Simulation summary

With DFT (r2SCAN), we obtain for SrMgTiPt₂ (I4̄m2, tetragonal) a L* (CIELAB colour) of 72, a CIE a* of 6, a CIELAB yellow-blue coordinate b* of -6 and a metric chroma C*ab of 8. Calculations on Sc₄RuCu (P4/mmm, tetragonal) with DFT (r2SCAN) yield a L* (CIELAB colour) of 72, a CIE a* of 6, a CIELAB yellow-blue coordinate b* of 6 and a metric chroma C*ab of 9. With DFT (r2SCAN), we obtain for Fe₃Co₅ (I4mm, tetragonal) a L* (CIELAB colour) of 78, a CIE a* of 2, a CIELAB yellow-blue coordinate b* of 2 and a metric chroma C*ab of 3. Calculations on LuRu₂Si₂ (I4/mmm, tetragonal) with DFT (r2SCAN) yield a L* (CIELAB colour) of 73, a CIE a* of -2, a CIELAB yellow-blue coordinate b* of 6 and a metric chroma C*ab of 6. With DFT (r2SCAN), we obtain for BaAg₅In₇ (Imm2, orthorhombic) a L* (CIELAB colour) of 89, a CIE a* of 0.00, a CIELAB yellow-blue coordinate b* of 2 and a metric chroma C*ab of 2. Calculations on Ti3Fe2Ag (P4/mmm) with DFT (r2SCAN) yield a L* (CIELAB colour) of 76, a CIE a* of 3, a CIELAB yellow-blue coordinate b* of 0.00 and a metric chroma C*ab of 3. With DFT (r2SCAN), we obtain for LiCu3MnS4 (P-43m) a L* (CIELAB colour) of 50, a CIE a* of -5, a CIELAB yellow-blue coordinate b* of -12 and a metric chroma C*ab of 13. Calculations on ordered Mg₁.₅Zn₀.₅Au (P4/mmm, tetragonal) with DFT (r2SCAN) yield a L* (CIELAB colour) of 95, a CIE a* of 0.00, a CIELAB yellow-blue coordinate b* of 1 and a metric chroma C*ab of 1. With DFT (r2SCAN), we obtain for IrO3 (R-3c) a L* (CIELAB colour) of 70, a CIE a* of 0.00, a CIELAB yellow-blue coordinate b* of -9 and a metric chroma C*ab of 9. Calculations on Ca₂Rh₅Ga₄ (Fmmm, orthorhombic) with DFT (r2SCAN) yield a L* (CIELAB colour) of 78, a CIE a* of 0.00, a CIELAB yellow-blue coordinate b* of 5 and a metric chroma C*ab of 5. With r2SCAN+rVV10, we obtain for Ag₅Br₆ (C2/m, monoclinic) a L* (CIELAB colour) of 37, a CIE a* of -3, a CIELAB yellow-blue coordinate b* of -10 and a metric chroma C*ab of 10. Calculations on La2MgCBi (P4/mmm) with r2SCAN+rVV10 yield a L* (CIELAB colour) of 69, a CIE a* of -2, a CIELAB yellow-blue coordinate b* of 0.00 and a metric chroma C*ab of 2.